Computed values

With HSE06+D3(BJ), we obtain for a neutral S vacancy defect (VS) (site 2 of 2) in ordered PtS₀.₈Se₁.₂ in P3̄m1, no. 164 (45-site supercell, all Δμ = 0 relative to the elemental phases) (remark: doubtful: it includes the strain energy of another functional's geometry) a formation energy of 2.6 eV.